Calculated properties

formula & symmetry & case & functional & remark & result \\
\hline
gaseous BHF & - & name: fluorohydridoboron & binary-encounter-Bethe (BEB) theory on Hartree-Fock orbitals with an ωB97M-V threshold & this method missed its lab check & maximum total electron-impact ionization cross section 3.17 Å² \\
AlN(10-10), with one F on each top Al and one H on each top N & - & etch step *Al + *NH2 + HF(g) → *Al-F + NH3(g) (HF turning NH2 into NH3; once the site has reacted with 1 HF), 0.93 nm² cell & r2SCAN+rVV10 & - & Al-F distance in the product between the atoms that were meant to bond 2.68 Å \\
chlorinated HfO$_2$($\bar{1}$11) (monoclinic) with 2.3 terminal Cl and 6.9 bridging Cl per square nanometre & - & one impact of a neutral 50 eV Ar atom, incident along the normal, aimed at a point 0.1 Å from the highest Hf atom, on a line that passes 0.10 Å from Hf at the top and 1.27 Å from O 1.5 Å below the top, slab at 0 K & r2SCAN molecular dynamics & one trajectory, not a mean & maximum depth d$_{max}$ of Ar below the topmost host atom (negative above it) -1.30 Å; smallest projectile–Cl internuclear distance during the collision 2.14 Å; smallest projectile–Hf internuclear distance during the collision 1.41 Å; smallest projectile–O internuclear distance during the collision 2.38 Å; peak recoil kinetic energy of any single O atom in the slab 3.01 eV; peak recoil kinetic energy of any single Hf atom in the slab 21.40 eV \\
hydroxylated (101) face of α-cristobalite SiO$_2$ with 4.9 OH nm⁻² present as single silanols & - & band of the bend of OH bonded to Ru and Si (one mode per cell) at the reacting site before the step O-Ru(C5H5)* + HCOOH → O-Ru(O2CH)* + CpH (earlier: RuCp2 binds at O-H and loses Cp as CpH), 1.6 nm² per periodic cell & PBEsol & such values missed their lab check in r2SCAN+rVV10 & ω$_{harm}$ 939 cm⁻¹ \\
4H-SiC & P63mc & B on C's site next to P on Si's site, 4H polytype, charge +1, spin 1/2, on the quasi-cubic site of C and the quasi-cubic site of Si, about C1 symmetry, nucleus: Si with 3 C at 1.87 to 1.91 Å and 1 B at 2.00 Å, 2.0 Å from the atom with the most spin & r2SCAN on HSE06 geometries & the isotropic part lacks core polarization & Si-29 contact hyperfine constant 0.99 MHz; axial component b of the ²⁹Si hyperfine tensor (A∥ = a + 2b) -10.6 MHz \\
Ni3Si & Pm-3m & Cr on Si's site, rich limits set by the pure elements or spontaneous vacancies, ignoring other compounds & r²SCAN & not checked against measurements & solution energy of Cr under Ni-rich conditions, relative to bulk Cr 0.41 eV; solution energy of Cr under Si-rich conditions, relative to bulk Cr 2.15 eV \\
amorphous In-Zn-O with In:Zn = 2:1 & - & O atom (bonded to 3 In; 3.13 Å from the defect) at an O vacancy with one H 3.1 Å away (charge -1; as H on metal; the missing O was bonded to 3 In; the metals nearest to the vacant site are In at 1.5 Å, In at 2.1 Å, In at 2.4 Å, Zn at 2.4 Å and In at 3.6 Å) & HSE06 on r2SCAN geometries & such values missed their lab check; a learned potential made the glass; it may ionize in a larger cell; metals trap two of the electrons, and in HSE06 such forms are almost never as stable as charge +1; includes a lasting rearrangement of the glass & NQCC C_Q for ¹⁷O -5.17 MHz \\
gas-phase dissociative electron attachment e⁻ + Pt(CO)3(PMe3) → Pt(CO)3⁻ + PMe3 & - & - & r2SCAN-D4//ωB97X-D3(BJ) & not checked against measurements & 0 K thermochemical limit for the reaction -0.26 eV \\